EuNi2B6 in No. 65 | DFT (PBE) | net spin moment 0.7 μB/atom
P2S6Br2 in No. 5 | r2SCAN+D4 | net spin moment 0.0 μB/atom
NbAuAl in P-6m2 | r2SCAN meta-GGA | net spin moment 0.0 μB/atom
HfFeAs in No. 62 | r2SCAN meta-GGA | net spin moment 0.0 μB/atom